Computed values

[r2SCAN meta-GGA] CaSi7N10 (space group Pc): elastic tensor component C46 = -9.0 GPa
[r2SCAN meta-GGA] CuInAl4Se8 (space group C2): elastic tensor component C46 = 0.1 GPa